Computed values

[rev-vdW-DF2] SiHCH3(ads) on NiSi(111) with Ni/Si termination: shortest bond from adsorbate Si to surface Si = 2.37 Å, C-H bond length within the adsorbate = 1.10 Å, C-Si bond length within the adsorbate = 1.88 Å, Si-H bond length within the adsorbate = 1.50 Å
[rev-vdW-DF2] SiCl3 on Si-terminated tetragonal MoSi2(112) with 16.9 preadsorbed F atoms per nm², 1.24 nm² cell (remark: the surface itself rearranges; the layer rearranges into a higher form than its reference, and a lower one may exist; may include a further rebuilding of the surface): shortest bond from adsorbate Si to surface Si = 2.41 Å, longest Cl-Si bond length within the adsorbate = 2.04 Å
[rev-vdW-DF2] SiH3SiH2SiH2 adsorbed on the TiSi2 (131) facet terminated by silicon and titanium (C54 structure, a axis shortest, c axis longest) (remark: a bond is so stretched that an adsorbate may be little more than its pieces): shortest bond from adsorbate Si to surface Si = 2.49 Å, shortest bond from adsorbate Si to surface Ti = 2.57 Å, shortest bond from adsorbate H to surface Ti = 1.86 Å, longest Si-H bond length within the adsorbate = 1.70 Å, Si-Si bond length within the adsorbate = 2.33 Å